trigonal CuInO2 in P3m1, trigonal, (11-20) facet, 5.2 Å thick film / GGA-PBE (remark: doubtful: the gap is so narrow that the bands may be crossed or inverted) / calculated lowest direct bandgap: 0.100 eV
trigonal Cd2SeTe in P3m1, trigonal, (11-20) facet, 4.4 Å thick film / HSE06@PBE / calculated lowest direct bandgap: 2.933 eV